DFT results

| compound | space group | case | functional | remark | result |
|---|---|---|---|---|---|
| cobalt indium boride (Co<sub>3</sub>In<sub>2</sub>B<sub>2</sub>) | Cmmm, #65 | - | r2SCAN | doubtful | G<sub>Hill</sub> 57.44 GPa; aggregate Young's modulus Y (VRH) 152.0 GPa; Poisson's ratio (Voigt–Reuss–Hill average) 0.323; speed of sound (longitudinal, polycrystalline) 5.074 km s⁻¹; polycrystalline shear wave velocity 2.593 km s⁻¹; Debye temperature derived from elastic moduli 379.0 K |
| AgIn<sub>2</sub>AsSe<sub>2</sub> | I-4m2, #119 | - | PET-OMat-S (machine-learned potential) | - | G<sub>Hill</sub> 17.33 GPa; aggregate Young's modulus Y (VRH) 46.05 GPa; C<sub>11</sub> 74.30 GPa; C<sub>12</sub> 23.45 GPa; C<sub>13</sub> 37.23 GPa; C<sub>33</sub> 59.35 GPa |
| intermetallic Cr<sub>2</sub>Fe<sub>5</sub>Ni | I4/mmm, #139 | - | MEAM (force field) | - | G<sub>Hill</sub> 48.06 GPa; aggregate Young's modulus Y (VRH) 132.5 GPa; C<sub>11</sub> 264.7 GPa; C<sub>12</sub> 114.5 GPa; C<sub>13</sub> 166.7 GPa; C<sub>33</sub> 214.2 GPa |
| V<sub>3</sub>GeN<sub>2</sub> | P6<sub>3</sub>/mmc, #194 | - | MACE-MPA-0 (machine-learned potential) | - | G<sub>Hill</sub> 52.43 GPa; aggregate Young's modulus Y (VRH) 139.2 GPa; C<sub>11</sub> 190.2 GPa; C<sub>12</sub> 61.22 GPa; C<sub>13</sub> 150.4 GPa; C<sub>33</sub> 255.3 GPa |
| CdGePSb | P1, #1 | P1 order with 58% unlike pairs | MACE-MPA-0+D3(BJ) (machine-learned potential) | - | G<sub>Hill</sub> 13.36 GPa; aggregate Young's modulus Y (VRH) 37.13 GPa; ω<sub>max</sub>(Γ) of the simulation cell 325.8 cm⁻¹; relative energy vs. I212121 ordering -15.08 meV per atom; Poisson's ratio (Voigt–Reuss–Hill average) 0.390; speed of sound (longitudinal, polycrystalline) 3.724 km s⁻¹ |
| hafnium palladium silicide (Hf<sub>2</sub>PdSi<sub>2</sub>) | P4/mbm, #127 | - | SevenNet-l3i5 (machine-learned potential) | - | G<sub>Hill</sub> 66.63 GPa; aggregate Young's modulus Y (VRH) 174.4 GPa; C<sub>11</sub> 221.1 GPa; C<sub>12</sub> 130.2 GPa; C<sub>13</sub> 114.1 GPa; C<sub>33</sub> 209.1 GPa |
| intermetallic MgNi<sub>4</sub>Zn<sub>3</sub> | P4/mmm, #123 | on the lattice of MgPd4Zn3 | MACE-MPA-0 (machine-learned potential) | - | G<sub>Hill</sub> 21.86 GPa; aggregate Young's modulus Y (VRH) 56.61 GPa; C<sub>11</sub> 87.38 GPa; C<sub>12</sub> 3.42 GPa; C<sub>13</sub> 45.64 GPa; C<sub>33</sub> 54.44 GPa |
| rock-salt LaS | Fm-3m | - | PET-OMat-S (machine-learned potential) | - | G<sub>Hill</sub> 30.97 GPa; aggregate Young's modulus Y (VRH) 82.02 GPa; C<sub>11</sub> 182.9 GPa; C<sub>12</sub> 25.13 GPa; C<sub>44</sub> 14.59 GPa; Poisson's ratio (Voigt–Reuss–Hill average) 0.324 |
| strontium bismuth iodide (Sr<sub>2</sub>BiI) | R-3m, #166 | - | PET-OMat-S (machine-learned potential) | - | G<sub>Hill</sub> 10.99 GPa; aggregate Young's modulus Y (VRH) 27.73 GPa; C<sub>11</sub> 40.01 GPa; C<sub>12</sub> 13.33 GPa; C<sub>13</sub> 11.22 GPa; C<sub>33</sub> 26.46 GPa |
| Sr<sub>2</sub>Ag<sub>2</sub>CoO<sub>2</sub>Se<sub>2</sub> | I4/mmm, #139 | - | PET-OMat-S (machine-learned potential) | - | G<sub>Hill</sub> 32.58 GPa; aggregate Young's modulus Y (VRH) 83.93 GPa; C<sub>11</sub> 126.2 GPa; C<sub>12</sub> 71.76 GPa; C<sub>13</sub> 42.34 GPa; C<sub>33</sub> 71.06 GPa |
| intermetallic CaNi<sub>2</sub>AlGa | I-4m2, #119 | - | MACE-MPA-0 (machine-learned potential) | - | G<sub>Hill</sub> 33.10 GPa; aggregate Young's modulus Y (VRH) 86.69 GPa; C<sub>11</sub> 108.5 GPa; C<sub>12</sub> 45.59 GPa; C<sub>13</sub> 65.88 GPa; C<sub>33</sub> 119.4 GPa |
| CuAl3P2Te2 | P-4m2 | - | vdW-DF-cx | - | G<sub>Hill</sub> 30.59 GPa; aggregate Young's modulus Y (VRH) 79.80 GPa; C<sub>11</sub> 119.1 GPa; C<sub>12</sub> 34.45 GPa; C<sub>13</sub> 53.44 GPa |
| Sr<sub>2</sub>Cu<sub>2</sub>Cr<sub>2</sub>TeS<sub>5</sub> | Pm, #6 | - | PET-OMat-S (machine-learned potential) | - | G<sub>Hill</sub> 29.53 GPa; aggregate Young's modulus Y (VRH) 75.43 GPa; Poisson's ratio (Voigt–Reuss–Hill average) 0.277; speed of sound (longitudinal, polycrystalline) 4.553 km s⁻¹; polycrystalline shear wave velocity 2.527 km s⁻¹; Debye temperature derived from elastic moduli 304.8 K |
| intermetallic TaNb<sub>9</sub> | P4/mmm, #123 | - | GFN1-xTB (tight binding) | - | G<sub>Hill</sub> 40.55 GPa; aggregate Young's modulus Y (VRH) 108.2 GPa; C<sub>11</sub> 154.0 GPa; C<sub>12</sub> 87.74 GPa; C<sub>13</sub> 85.98 GPa; C<sub>33</sub> 152.3 GPa |
| intermetallic PtCu<sub>3</sub>Al<sub>3</sub> | R3m, #160 | - | SevenNet-l3i5 (machine-learned potential) | - | G<sub>Hill</sub> 43.00 GPa; aggregate Young's modulus Y (VRH) 116.6 GPa; C<sub>11</sub> 191.9 GPa; C<sub>12</sub> 116.1 GPa; C<sub>13</sub> 91.98 GPa; C<sub>33</sub> 223.8 GPa |
| intermetallic Co<sub>2</sub>PtNi<sub>2</sub>Al<sub>5</sub> | Amm2, #38 | - | PET-OMat-S (machine-learned potential) | - | G<sub>Hill</sub> 55.66 GPa; aggregate Young's modulus Y (VRH) 150.1 GPa; Poisson's ratio (Voigt–Reuss–Hill average) 0.348; speed of sound (longitudinal, polycrystalline) 5.642 km s⁻¹; polycrystalline shear wave velocity 2.722 km s⁻¹; Debye temperature derived from elastic moduli 392.6 K |